Calculated properties

| Formula | Space group | Theory | Shear modulus [GPa] | Young's modulus [GPa] |
|---|---|---|---|---|
| Cl2F2Rb2Sn | Pnma, orthorhombic | r2SCAN+rVV10 | 8 | 22 |
| zinc beryllium selenide (ZnBeSe2) | P-4m2, tetragonal | r2SCAN meta-GGA | 40 | 102 |
| bismuth titanium oxide (Bi2TiO5) | Pnma, orthorhombic | r2SCAN meta-GGA | 38 | 92 |
| CuGaSTe | Cc, monoclinic | r2SCAN meta-GGA | 33 | 85 |